1. added Mo atom in hydrogenated amorphous silicon carbide with 42% H (SiC:H), averaged over the lowest-energy site in each cell: PBEsol on r2SCAN geometries (remark: not checked against measurements; the glass is a bond-switching model; this method may prefer other sites; inside a band) (2+/+) CTL above the VBM -0.13 eV